Computed values

monoclinic ordered Sn$_{0.2}$Si$_{0.1}$Ge$_{0.7}$C [C2]
functional: GFN1-xTB (tight binding)
electron effective mass m*: 0.52 m₀

anatase-type SnO2 [I41/amd], on the lattice of ZrO2
functional: PBEsol
electron effective mass m*: 0.18 m₀
measured: unstrained SnO2 (P42/mnm): electron mass 0.3 m_e (density-of-states)

monoclinic Sc$_{5}$In$_{2}$N$_{7}$ [C2/m]
functional: SCAN
electron effective mass m*: 0.42 m₀

Ruddlesden-Popper strontium orthostannate [I4/mmm], +2% biaxial strain in the (100) plane
functional: r2SCAN+rVV10
electron effective mass m*: 0.36 m₀

PbZnS2 [R-3m], -3% biaxial strain in the (0001) plane
functional: rev-vdW-DF2
electron effective mass m*: 0.18 m₀

orthorhombic Li$_{5}$PS$_{4}$Cl$_{2}$ [Amm2], -1.5% uniaxial strain along [010]
functional: rev-vdW-DF2
electron effective mass m*: 1.26 m₀

orthorhombic yttrium tantalate [Pmn2$_{1}$]
functional: LDA
electron effective mass m*: 0.97 m₀

trigonal ordered Cd$_{0.5}$Zn$_{0.5}$S [P3m1]
functional: WC
electron effective mass m*: 0.13 m₀

rhombohedral ordered In$_{0.5}$Ga$_{0.5}$AlO$_{3}$ [R3]
functional: LDA
electron effective mass m*: 0.30 m₀

BaPbSn2O6 [P4/mmm]
functional: MS2
electron effective mass m*: 0.25 m₀

tin diselenide, free-standing 2D crystal, +1.5% biaxial strain in its plane
functional: PBE
electron effective mass m*: 0.34 m₀

tetragonal LiCuS [P$\bar{4}$2m]
functional: PBEsol
electron effective mass m*: 0.15 m₀

AlB3N3P [Imm2]
functional: rev-vdW-DF2
electron effective mass m*: 0.55 m₀

monoclinic ordered W$_{0.5}$Mo$_{0.5}$SSe [Pm], -1% biaxial strain in the (001) plane
functional: GFN1-xTB (tight binding)
electron effective mass m*: 0.75 m₀

wurtzite magnesium oxide, on the lattice of ZnO
functional: PBEsol
electron effective mass m*: 0.34 m₀

trigonal Mg$_{3}$CdZn$_{2}$O$_{6}$ [P3m1]
functional: PBE+D3(BJ)
electron effective mass m*: 0.28 m₀

monoclinic GaAlO$_{3}$ [Cm], at 3 GPa
functional: PBEsol
electron effective mass m*: 0.32 m₀

monoclinic ordered CdSe$_{0.25}$Te$_{0.75}$ [Cm], -2.4% biaxial strain in the (100) plane
functional: PW91
electron effective mass m*: 0.06 m₀

rhombohedral CuHFCl [R3m]
functional: r2SCAN+D4
electron effective mass m*: 0.39 m₀

cubic rubidium cadmium fluoride [Pm$\bar{3}$m], +1.5% shear strain between [001] and [110]
functional: PBE
electron effective mass m*: 0.43 m₀

In2GeSiO7 [Cm], -3% uniaxial strain along [100]
functional: PBEsol
electron effective mass m*: 0.30 m₀

In3P2As [I-4m2]
functional: LDA
remark: doubtful: the gap is so narrow that the bands may be inverted
electron effective mass m*: 0.02 m₀

CdZn3S4 [P3m1], -1% biaxial strain in the (0001) plane
functional: TPSS
electron effective mass m*: 0.18 m₀

Zr3Se2S4 [P-1], +1% biaxial strain in the (001) plane, other dimensions held
functional: r2SCAN+D3(BJ)
remark: doubtful
electron effective mass m*: 0.66 m₀

HfZrO4 [I41/a]
functional: PBE
electron effective mass m*: 0.87 m₀

Sn3Zn5Se7Te [Pm]
functional: rev-vdW-DF2
electron effective mass m*: 0.38 m₀

tetragonal ordered Cd$_{0.5}$Zn$_{0.5}$Se [P$\bar{4}$m2], +3% biaxial strain in the (001) plane
functional: r2SCAN+rVV10
electron effective mass m*: 0.10 m₀

BiSc2N3 [Immm]
functional: PBE
electron effective mass m*: 0.72 m₀

monoclinic Mg$_{2}$Cd$_{2}$ZnHgTe$_{6}$ [C2], +1% biaxial strain in the (100) plane
functional: LDA
electron effective mass m*: 0.08 m₀

PbSrHf2O6 [P4/mmm]
functional: LDA
electron effective mass m*: 0.64 m₀

tetragonal BaTiO$_{2}$S [P4/mmm]
functional: PBEsol
electron effective mass m*: 0.36 m₀

ordered GaTe$_{0.25}$Se$_{0.5}$S$_{0.25}$, free-standing 2D crystal
functional: LDA
electron effective mass m*: 0.21 m₀